At the r2SCAN level, tetragonal FeCrNbTa in P4mm, no. 99 (remark: metallic, and in good metals electrons carry most of the heat) shows a ratio of bulk modulus to shear modulus of 2.66, a longitudinal sound velocity vL of 5.19 km/s, a transverse sound velocity of 2.60 km/s, a mean sound velocity vm of 2.92 km/s, a Debye temperature (ΘD) of 355 K and a minimal lattice thermal conductivity (k_min) of 0.97 W/m·K.